{"formula": "FeCrCoO₄", "sg": "Imma", "xc": "PBE", "remark": "not the ground state", "average distance d_avg from Cr to the 6 nearest atoms [angstrom]": 1.994}
{"formula": "CrV₂Cs₃F₁₂", "sg": "Amm2", "xc": "PBEsol", "average distance d_avg from Cr to the 6 nearest atoms [angstrom]": 1.920}